Simulation summary

When Ni on the vanadium site (Ni_V) in cubic trivanadium silicide (1 out of 24) is calculated with PBEsol, the energy of substitution is -0.41 eV. We ran r²SCAN+D3(BJ) on Cl on the S site (Cl_S) (site 1 of 3) in HfSn3S4Se4 (space group P1) (1 out of 12) and found that its energy of substitution is -0.83 eV. When Ta on the Ru site (Ta_Ru) in Ru2B3 (space group P63/mmc) (1 out of 16) is calculated with r2SCAN, the energy of substitution is 0.44 eV. We ran LDA on P on the Cu site (P_Cu) (site 2 of 2) in kesterite-type Cu2ZnGeTe4 (1 out of 8) (remark: doubtful: it includes the strain energy of another functional's geometry) and found that its energy of substitution is 2.33 eV. When Br on the Se site (Br_Se) in CuGa2AsSe2 (space group I-4m2) (1 out of 10) is calculated with PBEsol, the energy of substitution is 0.85 eV. We ran LDA on Sr substituting for Ba in BaTaSe3 (space group P63/mmc) (1 in 6) (remark: doubtful: it includes the strain energy of another functional's geometry) and found that its energy of substitution is 0.69 eV. We ran LDA on In on the Zn site (In_Zn) (site 2 of 2) in CdHgZn2Se4 (space group P1) (1 out of 8) and found that its energy of substitution is 0.83 eV. We ran rVV10 on W on the Sc site (W_Sc) in ScNbC2 (space group P63/mmc) (1 out of 8) (remark: doubtful: it includes the strain energy of another functional's geometry) and found that its energy of substitution is 0.77 eV. We ran PET-MAD-S 1.6 (machine-learned potential) on Ag substituting for Au in Sr8RhAu2 (space group C2/m) (1 in 6) and found that its energy of substitution is 1.23 eV. We ran LDA on Ba on the Rb site (Ba_Rb) in Rb2PdI6 (rubidium hexaiodopalladate) (space group Fm-3m) (1 out of 8) (remark: doubtful) and found that its energy of substitution is -2.76 eV. When Zn on the Ga site (Zn_Ga) in Sr3Ga2As4 (space group C2/m) (1 out of 6) is calculated with r2SCAN, the energy of substitution is 0.31 eV. When In on the Zn site (In_Zn) in BaLaAu2Zn2 (space group P-3m1) (1 out of 8) is calculated with r²SCAN+SOC, the energy of substitution is -0.13 eV. We ran PET-OMat-S (machine-learned potential) on Te substituting for Se (6-fold site) in Nb3Se4 (space group P63/m) (1 in 24) and found that its energy of substitution is 1.07 eV. When Ag on the Zn site (Ag_Zn) in rock-salt zinc oxide (1 out of 16) is calculated with r²SCAN+rVV10, the energy of substitution is 3.73 eV. When Sb on the P site (Sb_P) in monoclinic lithium barium phosphate (1 out of 6) is calculated with MS-PBEl (remark: doubtful: it includes the strain energy of another functional's geometry), the energy of substitution is 5.75 eV. We ran PET-OMat-S (machine-learned potential) on Hg on the Sb site (Hg_Sb) in rhombohedral antimony(III) telluride (1 out of 14) (remark: doubtful: it includes the strain energy of another functional's geometry) and found that its energy of substitution is 0.27 eV. When Mo on the Sb site (Mo_Sb) in PtSbSe (space group P3m1) (1 out of 9) is calculated with PET-OMAD-S (machine-learned potential), the energy of substitution is 1.73 eV. We ran HSE06 on Al on the Zn site (Al_Zn) in stannite copper zinc germanium selenide (space group I-42m) (1 out of 4) (remark: doubtful: it includes the strain energy of another functional's geometry) and found that its energy of substitution is 0.39 eV. When Cu substituting for Ag in Ba4Rh2Ag (space group I-42d) (1 in 4) is calculated with r2SCAN, the energy of substitution is 0.63 eV. When W on the Al site (W_Al) in Co2FeAl (space group Fm-3m) (1 out of 8) is calculated with PBEsol, the energy of substitution is 1.97 eV. We ran r²SCAN+rVV10 on Pd on the Zn site (Pd_Zn) in ZnTe (zinc telluride) (1 out of 16) (remark: doubtful: it includes the strain energy of another functional's geometry) and found that its energy of substitution is 1.84 eV. When Cl on the S site (Cl_S) in V5S4 (space group I4/m) (1 out of 12) is calculated with PET-OMAD-S (machine-learned potential), the energy of substitution is 1.62 eV. When Sb on the Ge site (Sb_Ge) in LaYGeSe (space group R3m) (1 out of 7) is calculated with r²SCAN+SOC (remark: doubtful: it includes the strain energy of another functional's geometry), the energy of substitution is -0.93 eV. When Nb on the Mo site (Nb_Mo) (site 2 of 3) in WMo3S7Te (space group Pm) (1 out of 12) is calculated with rVV10, the energy of substitution is -0.54 eV. When Cu on the Cd site (Cu_Cd) (site 3 of 4) in Cd4Zn2Se3Te3 (space group P3m1) (1 out of 12) is calculated with PBEsol, the energy of substitution is 0.83 eV. We ran r2SCAN on Co substituting for Ni in TiTaNiAu (space group P4mm) (1 in 8) and found that its energy of substitution is 0.49 eV. When Cd on the In site (Cd_In) (site 2 of 4) in In4N3P (space group P3m1) (1 out of 16) is calculated with MACE-MPA-0 (machine-learned potential), the energy of substitution is 0.60 eV. When Sn on the In site (Sn_In) (site 2 of 2) in Gd3InO6 (space group R-3) (1 out of 4) is calculated with PBEsol, the energy of substitution is 1.12 eV. When Ga on the Zn site (Ga_Zn) in CaZnIn (space group P31m) (1 out of 9) is calculated with PBEsol, the energy of substitution is -0.35 eV. We ran PET-MAD-S 1.6 (machine-learned potential) on As on the Te site (As_Te) (9-fold site) in WSnS2Te2 (space group Cm) (1 out of 12) (remark: doubtful: it includes the strain energy of another functional's geometry) and found that its energy of substitution is 0.30 eV. We ran PBEsol on Cl substituting for S in Cu2ZnAsS4 (space group I-42m) (1 in 16) and found that its energy of substitution is -0.80 eV. When Ir on the Ta site (Ir_Ta) in B-tantala (space group C2/c) (1 out of 8) is calculated with PBEsol, the energy of substitution is 8.56 eV.